First-principles data

Task: estimate the DD-PBE0 on HSE06 geometries result for K on Ga's site in wurtzite GaN (P63mc) (charge +1, spin 3/2, about Cs symmetry, nucleus: Ga with 4 N at 1.93 to 1.95 Å, 1.95 Å from the atom with the most spin) (remark: a state with opposed spins is lower; the ground state is unsure; the isotropic part lacks core polarization).
Answer: isotropic hf interaction constant a of ⁶⁹Ga -28.4 MHz and b(⁶⁹Ga) (axial hf term, A∥ = a + 2b) -0.35 MHz